DFT results

compound; system; method; remark; result
fluorinated (-111) surface of monoclinic HfO2 with 18.3 fluorine atoms per square nanometer; one impact of a neutral 5 eV O atom, normal incidence aimed 1.14 Å from F and 1.30 Å from Hf, these being 1.0 Å above and 0.5 Å below the top respectively, slab at 0 K; RPBE on r2SCAN geometries; "not checked against measurements; one trajectory, not a mean"; lasting energy change (of the relaxed slab holding the O and whatever left it, at rest, over the untouched slab and the free projectile) -1.15 eV
Si(111), with one H on each top Si atom, after 7.8 exchanges per nm² of H for F; one impact of a neutral 25 eV Ar atom, incident along the normal, aimed at a point 0.1 Å from the highest Si atom, on a line that passes 0.10 Å from F 1.6 Å above the top and 0.10 Å from Si at the top, slab at 0 K; DFT (r2SCAN); "not checked against measurements; one trajectory, not a mean"; lasting energy change (of the relaxed slab and whatever left it, at rest, over the untouched slab and the free projectile) 7.97 eV